Calculated properties

Task: estimate the an independent-particle absorption spectrum with spin-orbit coupling (r2SCAN, with HSE06's shift) result for Cs3Sb2Br9 (P-3m1, No. 164) (gap: HSE06, wavelength: 589, thickness: 500).
Answer: computed SOC-included offset of the absorption edge above Eg 0.09 eV, refractive index at 589 nm including spin-orbit coupling 2.39 and SOC-included refractive-index anisotropy Δn at 589 nm 0.001